Computed values

Calculations on the band of the Si-F stretch of F bonded to Si (8 modes per cell) on F/Si(100)-(2×1) at 1 ML coverage (one F on each dimerized Si) (1.2 nm² cell) with r2SCAN+rVV10 yield an intensity-weighted band centre (harmonic) of 893 1/cm.
Calculations on the band of the skeletal bend at CH bonded to two C and Hf (mixed with the bend of CH bonded to two C and Hf; skeletal bend at Hf bonded to five C, N and two O; 2 modes per cell) at the reacting site after the step O-H* + O-Hf(C5H5)(NMe2)2* → (O)2Hf(C5H5)(NMe2)* + HNMe2 (earlier: HfCp(NMe2)3 binds at O-H and loses NMe2 as HNMe2) on amorphous SiO2 with a surface OH density of 4.1 nm⁻² (1.5 nm² cell) with DFT-PBEsol (remark: such values missed their lab check in r2SCAN+rVV10; one small patch, and a learned potential made the glass; the product may have lower forms) yield an intensity-weighted band centre (harmonic) of 829 1/cm.